DFT results

compound & space group & method & elastic constant C13 [GPa] & elastic constant C33 [GPa] & elastic constant C44 [GPa] & Drude plasma energy (mean over directions) [eV] & Drude plasma energy (in the basal plane) [eV] & Drude plasma energy (along c) [eV] \\
\hline
rhombohedral Al1 Ba1 Sr1 Zn1 & R3m, #160 & PBEsol & 10.89 & 22.23 & 4.83 & 2.671 & 2.991 & 1.876 \\